{"formula": "amorphous In-Ga-Zn-O (In:Ga:Zn = 2:1:3)", "case": "O atom (bonded to 3 In and 1 Zn; 3.56 Å from the defect) at an O vacancy holding one H (charge +1; as H on metal; the missing O was bonded to 2 In and 2 Zn; nearest metals Zn at 2.0 Å, In at 2.3 Å, In at 2.3 Å, Zn at 3.0 Å and Zn at 3.1 Å)", "xc": "r2SCAN", "remark": "not checked against measurements; a learned potential made the glass; without the cell's charged background, about 0.2 eV higher per unit of positive charge; with the core hole its sign may differ", "initial-state O 1s binding-energy shift (relative to its element's mean in the defect-free film) [eV]": 0.01, "initial-state O 1s binding-energy shift (relative to the same atom without the defect) [eV]": 0.05}
{"formula": "amorphous InGaZnO4 (cooled at 270 K/ps)", "case": "O atom (bonded to 1 In and 3 Zn; 3.99 Å from the defect) at an O vacancy with one H 3.5 Å away (charge -1; as H on metal; the missing O was bonded to 1 In and 3 Zn; the metals nearest to the vacant site are In at 1.6 Å, In at 1.8 Å, Zn at 2.0 Å, Zn at 3.6 Å and In at 3.9 Å)", "xc": "r2SCAN", "remark": "not checked against measurements; a learned potential made the glass; metals trap two of the electrons, and in HSE06 such forms are almost never as stable as charge +1; includes a lasting rearrangement of the glass; without the cell's charged background, about 0.2 eV higher per unit of positive charge; with the core hole its sign may differ", "initial-state O 1s binding-energy shift (relative to its element's mean in the defect-free film) [eV]": -0.14, "initial-state O 1s binding-energy shift (relative to the same atom without the defect) [eV]": 0.18}